## GePbSn2 (I212121, orthorhombic)
DFT (PBEsol) results
near-Fermi-level density of states (DOS, window half-width ≈ 0.2 eV): 0.136 states/eV per atom